First-principles data

[rev-vdW-DF2] Ga2Te2S3 in C2/m: average electron effective mass = 0.40 m_e
[PBEsol] Zn9Se8 in Fm-3m, on the lattice of Co9Se8: electronic density of states near the Fermi level (within about 0.4 eV) = 0.158 states/eV per atom
[HSE06+D3] monoclinic C4H12Br4CuN2 in C2/c, monoclinic, at 9 GPa: largest on-site spin moment = 0.523 Bohr magnetons
[r2SCAN] monoclinic ordered Mg0.25Cd0.25Zn0.5Te0.25Se0.75 in Pm, monoclinic: theoretical bandgap = 0.82 eV
[r2SCAN] triclinic Fe3AlInSi3 in P-1, triclinic: theoretical direct band gap = 0.330 eV
[MACE-MPA-0+D3(BJ) (machine-learned potential)] W3MoS8 in Imm2: average volume per atom = 18.0 Å^3/atom
[PBEsol] Cu6V2S4TeSe3 in Cm, -0.5% biaxial strain in the (001) plane: directionally averaged hole effective mass (harmonic mean) = 0.524 m_e, E_strain = 0.295 meV per atom, average of the two in-plane principal stresses (tension taken as positive) = -0.382 GPa
[optPBE-vdW] 1T-NbS2: electronic density of states near the Fermi level (within about 0.2 eV) = 0.638 states/eV per atom, average band velocity magnitude at E_F = 4.168 10⁵ m/s, G_VRH = 26.73 GPa, aggregate Young's modulus Y (VRH) = 65.50 GPa, relative energy E_rel (reference: R3m structure) = 24.77 meV per atom, Poisson's ratio from the Hill-averaged bulk and shear moduli = 0.225
[r2SCAN] C8H7ClO2Ru in P-1, +1% biaxial strain in the (001) plane (remark: doubtful): directionally averaged hole effective mass (harmonic mean) = 8.837 m_e
[PET-OMat-S (machine-learned potential)] CoNi5Si3 in I-4m2: elastic stiffness coefficient c44 = 66.83 GPa, Poisson's ratio from the Hill-averaged bulk and shear moduli = 0.342, longitudinal wave speed c_L in a polycrystal = 6.351 km/s, aggregate shear-wave velocity V_S = 3.116 km/s, Debye temperature from elastic constants = 450.6 K
[PBEsol] trigonal Y2ZrN3 in P-3m1, trigonal: formation enthalpy = -1.94 eV/atom
[HSEsol] monoclinic C7Br5N in Pc, monoclinic (remark: doubtful): directionally averaged hole effective mass (harmonic mean) = 2.284 m_e
[PBEsol] triclinic ordered In0.5Ga0.5Te0.5S2.5 in P1, triclinic (remark: doubtful): directionally averaged hole effective mass (harmonic mean) = 0.823 m_e
[LDA] HfTi5Sn4 in P4/m (remark: doubtful: it includes the strain energy of another functional's geometry): formation enthalpy = -0.32 eV/atom
[MACE-MPA-0 (machine-learned potential)] rhombohedral MoAl5 in R32, rhombohedral: lowest ω_opt(Γ) (< 0 if imaginary) = 156.3 cm⁻¹
[PBEsol+D3(BJ)] tetragonal CaTeO4 in I4_1/a, tetragonal: average electron effective mass = 0.42 m_e
[PBEsol] rhombohedral SrLa2RuO6 in R-3, rhombohedral: formation enthalpy = -2.63 eV/atom
[vdW-DF] AsS2 in C2/m: directionally averaged hole effective mass (harmonic mean) = 0.343 m_e
[LDA] GeScGaTe4, nanosheet: electronic density of states near the Fermi level (within about 0.2 eV) = 0.403 states/eV per atom
[LDA] monoclinic Ta3VN5 in Cm, monoclinic: electronic density of states near the Fermi level (within about 0.2 eV) = 0.291 states/eV per atom
[HSEsol] orthorhombic Pt2Cu7 in Immm, orthorhombic: electronic density of states near the Fermi level (within about 0.2 eV) = 0.314 states/eV per atom
[MACE-MPA-0 (machine-learned potential)] tetragonal RePt2 in I4_1/amd, tetragonal: formation enthalpy = -0.03 eV/atom
[r2SCAN] Sc2Mn2Ga2C in C2/m, -1.6% biaxial strain in the (001) plane: average volume per atom = 14.1 Å^3/atom
[r2SCAN] tetragonal NiBiNO in P4/nmm, tetragonal, at 12 GPa: volumetric change = -8.665 %